First-principles data

When a pair made of a Zr atom occupying a La lattice site and an Y atom occupying a La lattice site in hexagonal lanthanum oxide (charge 0, spin 1/2, about Cs symmetry, nucleus: La with 7 O at 2.34 to 2.77 Å, 6.46 Å from the atom with the most spin, mean of 2 alike) is calculated with DD-PBE0 on HSE06 geometries (remark: this charge is never the stable one; the isotropic part lacks core polarization), the ¹³⁹La isotropic hyperfine coupling constant is 16.3 MHz and the anisotropic HF constant b of ¹³⁹La (defined by A∥ = a + 2b) is -0.28 MHz.